Computed values

Compound; Case; Theory; Remark; r(Ga-Cl) [Å]; Shortest Ga–Rh bond length to the surface [Å]; Longest adsorbate–surface Ga–Rh bond [Å]; z − z(top heavy atom of the adsorbate-free surface) [Å]
uncovered (111) face of rhodium; "Ga atom (in ClGa; bonded to Cl, and to 3 Rh of the surface) of reacted GaCl3 (split into ClGa (on Rh) and 2 × Cl (on Rh)), surface coverage 1.01 nm⁻²"; r2SCAN+rVV10; other products may be lower; 2.12; 2.41; 2.58; 1.9